When R-3m Bi4Se3(0001) on Pm-3m ThTe(110) is calculated with r²SCAN+rVV10, the W_sep is 1.49 J/m2, the shortest interatomic distance across the interface is 2.84 Å and the work function of the film minus that of the substrate is 2.70 eV.